Task: estimate the hybrid DFT (HSE06) result for La2YIn3Se6 in C2/m.
Answer: formation energy from the elements -1.51 eV per atom

Task: estimate the DFT (r2SCAN) result for a neutral Te interstitial in La2AsTe in P4/mmm (32-atom cell).
Answer: maximum host-atom displacement 2.714 Å

Task: estimate the DFT (PBEsol) result for TaMo2C in P63/mmc.
Answer: electronic density of states near the Fermi level (within about 0.2 eV) 0.735 states/eV per atom, second-order elastic constant C<sub>11</sub> 380.1 GPa, second-order elastic constant C<sub>12</sub> 221.4 GPa, second-order elastic constant C<sub>13</sub> 165.2 GPa, second-order elastic constant C<sub>33</sub> 437.4 GPa and second-order elastic constant C<sub>44</sub> -9.94 GPa

Task: estimate the hybrid DFT (HSE06) result for Sr substituting for Ba (site 1 of 3) in Ba5In4S7Te4 in Imm2 (20% Sr).
Answer: lattice parameter a 4.364 Å, cell parameter along the b axis 39.41 Å, c lattice constant 7.365 Å, ⟨d<sub>NN</sub>⟩ (dopant site, 6-fold coordination) 3.157 Å and relative change in volume per atom -1.761 %

Q: What does DFT (PBEsol) give for SrCl<sub>4</sub> in P-1?
A: The K<sub>0</sub> is 10 GPa.

Q: What does hybrid DFT (HSE06) give for Au substituting for Ag (next to 10 Ag) in ScAg5 in P4/mmm (1 in 20)?
A: The electronic density of states near the Fermi level (within about 0.4 eV) is 0.351 states/eV per atom.

Q: What does DFT (r2SCAN) give for Se<sub>S</sub> (site 3 of 4) in Cd<sub>5</sub>HgS<sub>4</sub>Te<sub>2</sub> in P1 (1 in every 16 substituted)?
A: The lattice parameter a is 4.331 Å, the cell parameter along the b axis is 7.509 Å, the c lattice constant is 11.43 Å, the ⟨d<sub>NN</sub>⟩ (dopant site, 4-fold coordination) is 2.670 Å and the relative change in volume per atom is 0.548 %.

Q: What does DFT (r2SCAN) give for Sc<sub>2</sub>In<sub>3</sub>GaN<sub>6</sub> in P3m1?
A: The calculated width of the largest electronic gap close to E<sub>F</sub> is 1.800 eV and the calculated HOMO-LUMO energy gap ΔE<sub>HL</sub> is 1.800 eV.

Q: What does vdW-DF3-opt1 give for Rb<sub>6</sub>Tl<sub>3</sub>As<sub>2</sub>P in C2 (remark: doubtful: the gap is so narrow that the bands may be inverted)?
A: The direction-averaged hole mass m<sub>h</sub> (harmonic mean) is 0.536 mₑ.

Q: What does DFT (PBEsol) give for a neutral Hf vacancy (site 3 of 3) in Hf5Ga2N3 in R-3m (40-atom cell, from the pure elements)?
A: The formation energy is 2.93 eV.

Q: What does PET-OMAD-S (machine-learned potential) give for Mg<sub>7</sub>CdSi<sub>4</sub> in P-43m?
A: The V/N is 21.0 Å3/atom.

Q: What does r²SCAN+SOC give for Cd substituting for Ga in Ta5GaSi2 in Fmmm (1 in 4)?
A: The electronic density of states near the Fermi level (within about 0.4 eV) is 0.259 states/eV per atom.

Q: What does hybrid DFT (HSE06) give for In<sub>3</sub>Al<sub>2</sub>P<sub>5</sub>(010) in Cm (6.1 Å thick layer)?
A: The E<sub>vac</sub> − E<sub>VBM</sub> is 5.89 eV.

Task: estimate the DFT (PBEsol) result for MgCuP in F-43m.
Answer: direction-averaged hole mass m<sub>h</sub> (harmonic mean) 0.214 mₑ, Voigt–Reuss–Hill shear modulus 41.28 GPa, VRH Young's modulus 107.1 GPa, second-order elastic constant C<sub>11</sub> 141.9 GPa and second-order elastic constant C<sub>12</sub> 61.18 GPa

Q: What does hybrid DFT (HSE06) give for BiInNi<sub>2</sub>O<sub>6</sub> in R3 (remark: doubtful: the cells may be in different spin or electronic states, so their differences needn't come from the stated change)?
A: The electronic density of states near the Fermi level (within about 0.4 eV) is 0.270 states/eV per atom.

Task: estimate the DFT (r2SCAN) result for a (10-10)-oriented surface of ZnTe (zinc telluride) in P6<sub>3</sub>mc (11.1 Å thick layer).
Answer: γ<sub>surf</sub> 0.38 J m-2
When ZnTe (F-43m) is measured, the surface energy is 0.56 J/m² ((110) face, fracture energy, fracture experiments).

Q: What does DFT (r2SCAN) give for S<sub>O</sub> in Fr<sub>2</sub>VOF<sub>5</sub> in I4mm (1 in every 4 substituted)?
A: The energy of substitution is 2.82 eV.

Q: What does r²SCAN+rVV10 give for Hf<sub>3</sub>ZrO<sub>2</sub> in C2/m?
A: The electronic density of states near the Fermi level (within about 0.4 eV) is 0.350 states/eV per atom and the excess enthalpy over a mechanical mixture of Pnnm Zr<sub>2</sub>O and Pnnm Hf<sub>2</sub>O is 1.790 meV per atom.

Q: What does vdW-DF-cx give for a neutral Ti-on-Sc antisite in LiScTi2O6 in Pmc21 (40-atom cell, from the pure elements) (remark: doubtful: it includes the strain energy of another functional's geometry)?
A: The formation energy is 2.31 eV.

Task: estimate the DFT (PBEsol) result for Bi<sub>Si</sub> (site 2 of 5) in Si<sub>4</sub>C in Imm2 (1 in every 40 substituted) (remark: doubtful: it relaxed to a cell whose proportions differ from the given one's by over 8%).
Answer: electronic density of states near the Fermi level (within about 0.4 eV) 0.127 states/eV per atom

Task: estimate the r²SCAN+SOC result for WPt<sub>3</sub> in Pmmn.
Answer: electronic density of states near the Fermi level (within about 0.2 eV) 0.608 states/eV per atom

Q: What does hybrid DFT (HSE06) give for In<sub>5</sub>NAs<sub>4</sub> in I-4?
A: The calculated HOMO-LUMO energy gap ΔE<sub>HL</sub> is 0.148 eV.

Q: What does v2-sregTM give for V<sub>Rh</sub><sup>0</sup> (next to 2 Pd, 8 Rh and 2 Ru) in RuRh<sub>6</sub>Pd in P4/mmm (32 atoms per supercell)?
A: The electronic density of states near the Fermi level (within about 0.4 eV) is 1.282 states/eV per atom.

Q: What does rev-vdW-DF2 give for Re<sub>Ge</sub> in Hf<sub>3</sub>Ge<sub>2</sub> in P4/mbm (1 in every 12 substituted) (remark: doubtful: it includes the strain energy of another functional's geometry)?
A: The energy of substitution is 1.83 eV.